Task: estimate the HSE06 result for O interstitial defect in a low-density amorphous InGaZnO₄ network (4.75 g cm⁻³) (site relaxing to an O–O peroxide dimer in the 0 charge state, with neighbors Ga at 1.91 Å and Zn at 2.03 Å on one end, Ga at 1.89 Å and Zn at 2.20 Å on the other) (remark: a learned potential made the glass; not checked against measurements, and a related check on crystals missed; a single hole may be bound too weakly; one site in one model; a lower form of another sort isn't counted).
Answer: effective U of the defect -0.96 eV

Task: estimate the r2SCAN result for an O atom (bonded to 2 In and 1 Ga; 2.54 Å from the defect) at an O vacancy holding one H (charge -1; as H on metal; the missing O was bonded to 1 In, 1 Ga and 1 Zn; nearest metals Ga at 1.4 Å, In at 1.8 Å, Zn at 2.2 Å, In at 3.2 Å and Zn at 3.3 Å) in non-crystalline In–Ga–Zn oxide with [In]:[Ga]:[Zn] = 4:2:3 (remark: such values missed their lab check; a learned potential made the glass; it may ionize in a larger cell; metals trap two of the electrons, and in HSE06 such forms are almost never as stable as charge +1).
Answer: ¹⁷O C_Q 5.92 MHz and electric field gradient asymmetry parameter 0.17

Task: estimate the scalar-relativistic PBE0 result for a pair of neutral Ti and V atoms in vacuum (lowest-energy electronic solution found, vs. two non-interacting atoms) (remark: not checked against measurements).
Answer: interaction potential at an internuclear distance of 0.2 Å 9576.8 eV, interaction potential at an internuclear distance of 0.25 Å 5972.3 eV, interaction potential at an internuclear distance of 0.3 Å 3869.7 eV, interaction potential at an internuclear distance of 0.35 Å 2589.1 eV, interaction potential at an internuclear distance of 0.4 Å 1799.2 eV and interaction potential at an internuclear distance of 0.45 Å 1298.5 eV

Task: estimate the ωB97M-V//ωB97X-D3(BJ) result for the gas-phase dissociation GeH2(NCMe) → GeH2 + MeCN (NCMe: acetonitrile) (remark: not checked against measurements).
Answer: bond dissociation energy (BDE) at 0 K 0.63 eV

Task: estimate the rev-vdW-DF2//r²SCAN+rVV10 result for MoCl5 adsorbed on a full inhibitor layer of HCOOH (bound by HCOOH + NH2* → CHO2* + NH3; 4.3 per nm²), less one molecule per cell, on a-Si₃N₄ with 4.3 NH₂/nm² and 4.3 NH/nm² (1.16 nm² supercell) (remark: not checked against measurements; one patch of a glass that a learned potential made; the slab has a lower form).
Answer: molecular E_ads, negative for exothermic adsorption -1.12 eV

Q: What does PBEsol (partly with r²SCAN force constants) + T-matrix give for Sn_Ga in GaN (charge state +1) (remark: not checked against measurements; the defect's scattering is probably a little low; a weak resonance can come from the cell's size)?
A: The frequency of resonant phonon scattering is 3.7 THz.

Task: estimate the r2SCAN result for Hfᵢ in Si (total magnetic moment 2 μB for q = +2 and 3 μB for q = +1) (remark: the spin is unsure; such values missed their lab check).
Answer: energy released on relaxing charge state +2 from the equilibrium geometry of charge state +1 to its own 0.07 eV, Huang–Rhys factor S for relaxation in charge state +2 from the geometry of charge state +1 2.7, effective harmonic phonon energy of the q = +2 potential energy curve in the +2/+1 configuration coordinate diagram 26 meV, energy released on relaxing charge state +1 from the equilibrium geometry of charge state +2 to its own 0.07 eV, Huang–Rhys factor S for relaxation in charge state +1 from the geometry of charge state +2 2.5 and effective harmonic phonon energy of the q = +1 potential energy curve in the +2/+1 configuration coordinate diagram 27 meV

Q: What does TASK give for V_O with 2 N substituting for 2 adjacent O, near the amorphous Al₂O₃/amorphous InGa₃Zn₂O₈ interface (0.3 Å into the a-InGa₃Zn₂O₈ from interface 1) (remark: one site in one model; includes a wider rearrangement of the stack; the same calculation in HSE06 missed its lab check)?
A: The (+3/0) charge transition level above the VBM of amorphous InGa₃Zn₂O₈ is 1.11 eV.

Task: estimate the r2SCAN result for Mg migration by the vacancy mechanism in RuAl in Pm-3m (on Ru's site, paired with a vacancy of Ru) (remark: not checked against measurements).
Answer: vacancy–solute binding energy, positive for attraction 0.25 eV

Task: estimate the RPBE//rev-vdW-DF2 result for the dissociation of adsorbed H₂O into adsorbed OH and H on Ru(0001) at an EtCp precoverage of 1.9 nm⁻² (surface cell area 1.59 nm²) (remark: any barrier to entering the layer is left out).
Answer: apparent activation energy relative to the gas-phase reactant 0.88 eV

Task: estimate the r²SCAN+rVV10//rev-vdW-DF2 result for Al(CH₃)* + H* → Al* + CH₄* on the Ni(111) surface (remark: this method puts whole depositions too far uphill).
Answer: ΔEr (each adsorbed species calculated separately) 0.85 eV

Task: estimate the RPBE//rev-vdW-DF2 result for the CH₂NC* → CH₂* + CN* step on the Ni/Si-terminated NiSi(010) slab (bulk axes ordered b < a < c).
Answer: ETS − EIS, with the adsorbed reactant as initial state 1.14 eV